tetragonal NbO (niobium monoxide) (P4/nmm, no. 129); RPA@r2SCAN; formation energy -1.85 eV per atom; vs experimental value: NbO (Pm-3m): formation enthalpy -99.9 kcal/mol, or -2.17 eV/atom (298 K)
rhombohedral Ag2HfO6S (R3, no. 146); GGA-PBEsol; formation energy -1.37 eV per atom
hexagonal Al2Ni4ScZr (P-6m2, no. 187); SevenNet-l3i5 (machine-learned potential); formation energy -0.62 eV per atom
orthorhombic Ga2O2ScY5 (Amm2, no. 38); GGA-PBEsol; formation energy -1.53 eV per atom
orthorhombic CNTi3V (Amm2, no. 38); RPA@r2SCAN (remark: doubtful: it includes the strain energy of another functional's geometry); formation energy -0.94 eV per atom
tetragonal GeIn3Mg4 (P4/mmm, no. 123); r²SCAN; formation energy -0.12 eV per atom
matlockite-type BrFPb; WC (remark: doubtful: it includes the strain energy of another functional's geometry); formation energy -1.70 eV per atom
Mg5Zn2Se3Te4 (R3m); PET-OMAD-S (machine-learned potential); formation energy -0.85 eV per atom
InGaP2 (Pmm2); PET-OMat-S (machine-learned potential); formation energy 0.17 eV per atom
monoclinic BaS4SrTl4 (P2/m, no. 10); MACE-MPA-0 (machine-learned potential) (remark: doubtful: it includes the strain energy of another functional's geometry); formation energy -1.04 eV per atom
tetragonal HfNi8 (I4/mmm, no. 139); HSE (remark: doubtful: it includes the strain energy of another functional's geometry); formation energy -0.19 eV per atom
monoclinic Al5Hf2Ir (C2/m, no. 12); PET-OMat-S (machine-learned potential); formation energy -0.36 eV per atom
orthorhombic HfLa2Pt4Ti2Zr (C222, no. 21); HSE; formation energy -0.98 eV per atom
triclinic AgBiSe4Si (P1, no. 1); GGA-PBEsol; formation energy -0.25 eV per atom
monoclinic Ge5S7 (C2/m, no. 12); r²SCAN; formation energy -0.23 eV per atom
orthorhombic Fe3Ni7PdPt (Fmmm, no. 69), Fmmm chemical order, 100% hetero-pairs; GGA-PBEsol; formation energy -0.09 eV per atom
orthorhombic Nb4Pt3Rh (Pmmm, no. 47); PET-OMat-S (machine-learned potential); formation energy -0.59 eV per atom
monoclinic Cu2F7Zn2 (C2/m, no. 12); SevenNet-l3i5 (machine-learned potential); formation energy -1.83 eV per atom
HfTiSe4 (C2); rVV10; formation energy -1.17 eV per atom
tetragonal Al2NiRu (P4/mmm, no. 123); r²SCAN; formation energy -0.79 eV per atom
orthorhombic AlGa2N2P (Imm2, no. 44); r²SCAN; formation energy -0.60 eV per atom
orthorhombic CoLaSn4 (Cmcm, no. 63); WC (remark: doubtful: it includes the strain energy of another functional's geometry); formation energy -0.37 eV per atom
AuNiSn4 (I-4m2); GGA-PBEsol; formation energy -0.02 eV per atom
AgVF6 (R-3); GGA-PBEsol; formation energy -2.33 eV per atom